At the r2SCAN+rVV10 level, a full inhibitor layer of methanesulfonic acid (bound by MeSO3H + OH* → CH3SO3* + H2O) on methylated amorphous SiO₂ with 2.8 Si-CH₃/nm² and 1.4 OH/nm² (model of SiOCH) (inhibitor coverage 0.7 nm⁻² (molecules), 1.45 nm² cell) (remark: another form might fill its gaps; one patch of a glass that a learned potential made; the slab may have a lower form) shows a highest occupied level of the slab (relative to vacuum) of -7.73 eV and a lowest unoccupied level of the slab (relative to vacuum) of -1.33 eV.

At the transition-state theory on rev-vdW-DF2//r2SCAN+rVV10 level, the reaction HfCl4 → HfCl3* + Cl* on wurtzite CoO(0001) with 5.7 bridging OH per nm² (a model of native cobalt oxide) (10 Pa gas pressure, 1.40 nm² cell) (remark: this method missed its lab check on sticking probabilities; includes a rearrangement of the surface; this method nearly closes the oxide's gap) shows a log10 of the net rate per site in s⁻¹, ignoring competing reactions (150 °C) of 4.1, a log10 of the net rate per site in s⁻¹, ignoring competing reactions (250 °C) of 3.8, a log10 of the net rate per site in s⁻¹, ignoring competing reactions (350 °C) of 3.5 and a log10 of the net rate per site in s⁻¹, ignoring competing reactions (450 °C) of 3.1.